DFT results

RPBE//rev-vdW-DF2 predicts that dissociation of adsorbed Si2Cl6 into 2 adsorbed SiCl3 on the Si-terminated CoSi2(111) surface (remark: not checked against measurements) has a reaction energy relative to isolated adsorbed species, without coadsorbate interactions of -0.98 eV. r²SCAN+rVV10 predicts that HfCp2Cl2 adsorbed on amorphous SiO2 with 2.1 OSiMe3 and 2.1 OH per nm² (adsorbed without dissociation, 0.69/nm²) (remark: one small patch, and a learned potential made the glass; the surface is metastable, as it has a lower form) has a surface deformation energy of 0.32 eV, an energy cost of distorting the adsorbate from its free geometry to its adsorbed geometry of 0.03 eV, an interaction energy of adsorbate and substrate frozen in their adsorbed geometries of -1.29 eV and a non-local van der Waals contribution to the adsorption energy of -0.63 eV. binary-encounter-Bethe (BEB) theory on Hartree-Fock orbitals with an ωB97M-V threshold gives gaseous Ag(C2H4) (name: (ethylene)silver) (remark: not checked against measurements; Hartree-Fock's electronic state may differ from DFT's) a total electron-impact ionization cross section at 8 eV of 0.726 Å², a total electron-impact ionization cross section at 10 eV of 1.39 Å², a total electron-impact ionization cross section at 12 eV of 1.96 Å², a total electron-impact ionization cross section at 15 eV of 2.98 Å², a total electron-impact ionization cross section at 20 eV of 5.02 Å² and a total electron-impact ionization cross section at 30 eV of 7.89 Å². DFT (r2SCAN) predicts that a Zn atom (bonded to 5 O at 1.98 to 2.21 Å) in amorphous In-Ga-Zn oxide (In:Ga:Zn = 2:1:3) (defect-free, quenched sample 2) (remark: such values missed their lab check; a learned potential made the glass) has a ⁶⁷Zn quadrupolar coupling constant C_Q of 13.2 MHz and an asymmetry parameter of the nuclear quadrupole interaction of 0.84. HSE06 ΔSCF on r²SCAN+rVV10 geometries gives a surface N atom (bonded to H and 2 Si; 0.3 Å below the adsorbate-free surface's top heavy atom) beside reacted HF (split into F (on Si) and H (on N)) on pristine β-Si3N4(0001) (0.67 nm⁻² coverage) (remark: its lab check passed, but had no case like this; the surface is metastable, as it has a lower form; other products may be lower) a N 1s core-electron binding energy (CEBE) from the adsorbate-free substrate's vacuum level on a scale anchored to one measured line of 403.66 eV and a N 1s core-level shift with respect to the substrate line of 1.00 eV. r²SCAN+rVV10 gives a single Al adatom on the Ag(111) surface (remark: this method missed its lab check on barriers) a hopping barrier along the easiest diffusion direction of 0.065 eV. ωB97M-V without VV10//ωB97X-D3(BJ) gives gaseous ZrCl3(NEtMe) (name: trichloro(ethylmethylamido)zirconium) (remark: not checked against measurements) a rotationally averaged electronic polarisability in the static limit of 19.3 Å3. r²SCAN ΔSCF on r²SCAN+rVV10 geometries predicts that a surface O atom (bonded to Si, and to Hf of the adsorbate; 0.1 Å above the adsorbate-free surface's top heavy atom) beside reacted Hf(NMe2)4 (turned into C8H25HfN4 (with H from the slab, on O)) on OH/4H-SiC(0001) (1 OH on every top-layer Si) (1.02 nm⁻² coverage) (remark: its lab check passed, but had no case like this; an idealized termination; other products may be lower) has an O 1s core-electron binding energy (CEBE) from the adsorbate-free substrate's vacuum level on a scale anchored to one measured line of 534.72 eV. LDA on r²SCAN+rVV10 geometries gives the 7-cation-layer rutile (P42/mnm) SnO2(001) slab in vacuum (no adsorbates) (remark: not checked against measurements) a surface formation energy (mean of both faces) of 2.27 J m⁻², a formation energy from the bulk rutile polymorph (P42/mnm) of 910.8 meV per cation and an absolute value of the vacuum-level discontinuity across the film of 0.01 eV. PBE0-D3(BJ)//ωB97X-D3(BJ) gives the gas-phase dissociative electron attachment e⁻ + CClBr → CCl⁻ + Br (remark: not checked against measurements) a thermodynamic threshold energy at 0 K of 1.41 eV. DFT (r2SCAN) gives a free-standing (111) nanofilm (thickness 1.81 nm) of AlRu (Pm-3m, #221) (21 atomic layers, symmetric Al termination) a Fermi-level DOS per atom of 0.746 states/(eV atom). CCSD(T)//PBE0-D3(BJ) predicts that the gas-phase reaction ZrCp(NMe2)3 + H2O → ZrCp(NMe2)2(OH) + HNMe2 (remark: not checked against measurements; the reactants first form a complex; the barrier from the reactants' complex may be much higher) has a HTS − ΣH(separated reactants) at 298 K, one step of -9.7 kJ/mol. r²SCAN+rVV10 gives anatase-type TiO2 with Si occupying 1 of the Ti sites in 8 formula units ((001) film, +2% epitaxial strain, P-42m structure) (remark: not checked against measurements) a CN_eff(Si) of 5.9, a maximum displacement of silicon atoms from their ideal sites of 0.00 angstrom and a maximum displacement of oxygen atoms from their ideal sites of 0.16 angstrom. harmonic transition-state theory on r²SCAN+rVV10//rev-vdW-DF2 gives the reaction Ru(tmm)(CO)3* + O* → Ru(CH2C(CH)CH2)(CO)3* + OH* on Ru(10-15) (tmm: trimethylenemethane) (remark: the same calculation in rev-vdW-DF2 missed its lab check on barriers; a lower path, on which other bonds change too, may exist; only an estimate, as no saddle converged) a base-10 logarithm of the per-site forward rate constant in s⁻¹ at 200 °C and unit coverages of -3.2, a base-10 logarithm of the per-site forward rate constant in s⁻¹ at 300 °C and unit coverages of -0.3, a base-10 logarithm of the per-site forward rate constant in s⁻¹ at 400 °C and unit coverages of 1.7 and a 300 °C reverse rate constant per site at unit coverages, log10(k/s⁻¹) of -3.5. HSE06 on r²SCAN+rVV10 geometries gives monolayer PtSe2 on monolayer ZrS2 in antiparallel AbC BaC stacking (stacking notation starts at the bottom, capitals mark anions, common in-plane lattice imposed on the layers) (remark: not checked against measurements) a VBM at Γ relative to the vacuum level above of -6.087 eV, a layer 1 contribution to the VBM (layers counted from the bottom) of 0.00 %, a layer 2 contribution to the VBM (layers counted from the bottom) of 100 %, a conduction band minimum at M relative to the top vacuum level of -5.198 eV, a projected weight of the lowest-energy conduction band state on layer 1 from the bottom of 99 % and a projected weight of the lowest-energy conduction band state on layer 2 from the bottom of 1 %. PBE0-D3(BJ) predicts that the gas-phase reaction CrF4 → CrF3 + F has a d(Cr-F) to the leaving ligand in the reactant of 1.699 angstrom, a total Mayer-Wiberg bond order to the leaving ligand of 0.83, a relaxed force constant (1/compliance constant) of the scissile bond of 509 N/m, a total Bader charge of the departing ligand in the reactant complex of -0.57 e and a De (frozen fragment geometries) of 398 kJ/mol.